At the r2SCAN ΔSCF on r2SCAN+rVV10 geometries level, a surface O atom (bonded to 3 Al, and to Si of the adsorbate; 0.1 Å above the adsorbate-free surface's top heavy atom; one of 3 alike) beside reacted Si2Cl6 (split into Cl5Si2 (on Al and O) and Cl (on Al)) on bare (0001) surface of α-Al₂O₃ (surface coverage 0.73 nm⁻²) (remark: its lab check passed, but had no case like this; other products may be lower) shows an O 1s binding energy (referenced to the vacuum level of the adsorbate-free surface, calibrated to one measured line) of 536.78 eV, an O 1s CLS relative to the substrate component of 1.44 eV, a ΔBE_initial(O 1s) vs. substrate peak of 1.56 eV and a ΔBE_final(O 1s) vs. substrate peak of -0.12 eV.
At the HSE06 ΔSCF on r2SCAN+rVV10 geometries level, an O atom (in C2H8HfInO3; bonded to H and Hf; accepting an H bond from O) of the adsorbed product of the step Hf-O-H* + InMe3 → Hf-O-InMe2* + CH4 (earlier: HfCl4 binds at O-H and loses Cl as HCl, then H2O replaces the grafted group's Cl with OH, releasing HCl (three times)) on α-cristobalite SiO2(101) with 4.9 single silanols per nm² (coverage 0.61 per nm²) (remark: its lab check passed, but had no case like this; the product may have lower forms) shows an O 1s binding energy (referenced to the vacuum level of the adsorbate-free surface, calibrated to one measured line) of 537.66 eV and an O 1s CLS relative to the substrate component of -0.29 eV.
At the r2SCAN ΔSCF on r2SCAN+rVV10 geometries level, an O atom (bonded to Mo, and to Hf of the surface) of intact adsorbed MoO2Cl2 on fluorinated m-HfO₂(-111) at a coverage of 18.3 F atoms nm⁻² (surface coverage 0.76 nm⁻²) (remark: its lab check passed, but had no case like this; the surface is metastable, as it has a lower form; a bond of the surface opens) shows an O 1s binding energy (referenced to the vacuum level of the adsorbate-free surface, calibrated to one measured line) of 538.19 eV, an O 1s CLS relative to the substrate component of 0.35 eV, a ΔBE_initial(O 1s) vs. substrate peak of 0.51 eV and a ΔBE_final(O 1s) vs. substrate peak of -0.16 eV.